Simulation summary

N vacancy with added F near the interface of SiO2 on the polar faces of GaN, SiO2/GaN interface 1, gallium-polar (0001) orientation of the GaN, 1.3 Å into the GaN
functional: HSE06
remark: one site in one model; the defect moves or rebonds away from this site; includes a wider rearrangement of the stack; its rebonding leaves an atom further out short of a bond; its depth differs with its charge; an unsure charge correction; not checked against measurements
binding energy (positive if bound) relative to interstitial F 4.9 Å into the GaN (Fermi level at the VBM of GaN): -0.03 eV